Within PBE, NiAl2 (space group P-3m1, no. 164) (remark: doubtful) is found to have an average Fermi velocity of 5.840 10⁵ m/s.
Within LDA, a nanosheet of HfSTe (space group P3m1, no. 156) (number of layers: 2) is found to have a work function of 4.96 eV.